crystal  symmetry  case  theory  remark  electronic DOS in a window of about ±0.2 eV centered on the Fermi energy [states/eV per atom]
intermetallic Mg3RhAg2  -  slab cut parallel to the (101) plane, about 9 Å thick (on the ordered crystal's own axes), with Cd for the outermost Ag  DFT-r2SCAN  doubtful  0.412
Ti2In5  P4/mbm  (100) surface, 5.0 Å film  HSEsol  -  0.960
Ti2Mo3  R-3m  (11-20) surface, 11.0 Å film  BEEF-vdW  -  1.061
scandium niobium boride (ScNbB3)  Cmcm, orthorhombic  (001) facet, 10.9 Å film  DFT-r2SCAN  -  0.372